Calculations on a Ga atom (bonded to 5 O at 1.88 to 1.99 Å) in amorphous multicomponent oxide with In, Ga and Zn cations in a mole ratio of 3:1:1 (defect-free, quenched sample 2) with DFT (r2SCAN) (remark: such values missed their lab check; a learned potential made the glass) yield a ⁷¹Ga QCC (C_Q) of 17.4 MHz and a η (EFG) of 0.55.
With LAK on r2SCAN geometries, we obtain for a Ga atom (bonded to 5 O; 2.49 Å from the defect) at interstitial H (charge +1; as a hydroxyl; nearest metals Ga at 2.4 Å, Ga at 2.5 Å, Ga at 2.6 Å, Ga at 2.7 Å and Ga at 3.2 Å) in non-crystalline Ga₂O₃ (remark: such values missed their lab check; a learned potential made the glass; the sign means little, as η is near 1) a ⁷¹Ga QCC (C_Q) of -16.3 MHz.
With DFT (r2SCAN), we obtain for a Ga atom (with a share of the trapped electrons; neighbours O at 1.80, 1.88 and 1.90 Å; nearest metal Zn at 2.56 Å; 1.65 Å from the defect) at an O vacancy (charge 0; the missing O was bonded to 1 Ga and 3 Zn; nearest metals Zn at 1.5 Å, Ga at 1.7 Å, Zn at 1.8 Å, Zn at 2.5 Å and Ga at 3.3 Å) in amorphous gallium zinc oxide with an atomic Ga:Zn ratio of 1:1 (remark: such values missed their lab check; a learned potential made the glass; the sign means little, as η is near 1) a ⁷¹Ga QCC (C_Q) of 17.5 MHz and a η (EFG) of 0.94.
With DFT (r2SCAN), we obtain for a Ga atom (bonded to 4 O; 2.88 Å from the defect) at interstitial H (charge +1; as a hydroxyl; nearest metals In at 2.6 Å, In at 2.7 Å, Ga at 2.8 Å, In at 2.8 Å and Ga at 2.9 Å) in amorphous indium gallium oxide with an atomic In:Ga ratio of 1:1 (remark: such values missed their lab check; a learned potential made the glass; the sign means little, as η is near 1) a ⁷¹Ga QCC (C_Q) of 17.4 MHz and a η (EFG) of 0.96.
Calculations on a Ga atom (bonded to 4 O at 1.80 to 1.94 Å) in amorphous multicomponent oxide with In, Ga and Zn cations in a mole ratio of 4:2:3 (defect-free, quenched sample 3) with DFT (r2SCAN) (remark: such values missed their lab check; a learned potential made the glass) yield a ⁷¹Ga QCC (C_Q) of -22.9 MHz and a η (EFG) of 0.86.
With r2SCAN with semicore states, we obtain for a Ga atom (bonded to 4 O at 1.84 to 1.91 Å) (the higher in coupling of 2 such) in amorphous In-Ga-Zn oxide (In:Ga:Zn = 1:3:6) (defect-free, quenched sample 3) (remark: such values missed their lab check; a learned potential made the glass) a ⁷¹Ga QCC (C_Q) of 13.5 MHz.
Calculations on a Ga atom (bonded to 4 O at 1.81 to 1.91 Å) in amorphous multicomponent oxide with In, Ga and Zn cations in a mole ratio of 1:3:2 (defect-free, quenched sample 4) with r2SCAN with semicore states (remark: such values missed their lab check; a learned potential made the glass; the sign means little, as η is near 1) yield a ⁷¹Ga QCC (C_Q) of -16.4 MHz.
With DFT (r2SCAN), we obtain for a Ga atom (bonded to 4 O; 3.85 Å from the defect) at an O vacancy (charge 0; the missing O was bonded to 3 Ga; nearest metals Ga at 1.5 Å, Ga at 1.6 Å, Ga at 2.3 Å, In at 3.1 Å and Ga at 3.4 Å) in amorphous indium gallium oxide with an atomic In:Ga ratio of 1:5 (remark: such values missed their lab check; a learned potential made the glass) a ⁷¹Ga QCC (C_Q) of 19.4 MHz and a η (EFG) of 0.06.
With DFT (r2SCAN), we obtain for a Ga atom (bonded to 4 O at 1.79 to 1.88 Å) (the higher in coupling of 2 such) in amorphous multicomponent oxide with In, Ga and Zn cations in a mole ratio of 2:3:1 (defect-free, quenched sample 2) (remark: such values missed their lab check; a learned potential made the glass) a ⁷¹Ga QCC (C_Q) of -22.8 MHz and a η (EFG) of 0.65.
With DFT (r2SCAN), we obtain for a Ga atom (bonded to 4 O at 1.81 to 1.90 Å) (the lower in coupling of 2 such) in low-density amorphous structure of InGaZnO₄ at 4.75 grams per cubic centimetre (defect-free, quenched sample 6) (remark: such values missed their lab check; a learned potential made the glass) a ⁷¹Ga QCC (C_Q) of -12.9 MHz and a η (EFG) of 0.84.
With DFT (r2SCAN), we obtain for a Ga atom (bonded to 5 O at 1.87 to 2.06 Å) in amorphous In-Ga-Zn oxide (In:Ga:Zn = 10:1:1) (defect-free, quenched sample 3) (remark: such values missed their lab check; a learned potential made the glass) a ⁷¹Ga QCC (C_Q) of 9.0 MHz and a η (EFG) of 0.60.
With DFT (r2SCAN), we obtain for a Ga atom (bonded to 4 O at 1.80 to 1.85 Å) in amorphous multicomponent oxide with In, Ga and Zn cations in a mole ratio of 5:1:6 (defect-free, quenched sample 2) (remark: such values missed their lab check; a learned potential made the glass) a ⁷¹Ga QCC (C_Q) of 10.1 MHz and a η (EFG) of 0.49.